DFT results

| formula | symmetry | theory | result |
|---|---|---|---|
| Ti2TaN3 | I4/mmm | DFT (r2SCAN) | C33 660.7 GPa; C44 143.8 GPa; Poisson's ratio (Voigt–Reuss–Hill average) 0.256; longitudinal sound velocity v_l (polycrystalline) 7.906 km/s; polycrystalline shear wave velocity 4.528 km/s; Θ_D (elastic) 695.9 K |
| CaAg5Mg | I-4m2 | HSE12s | theoretical band-gap energy 0.00 eV |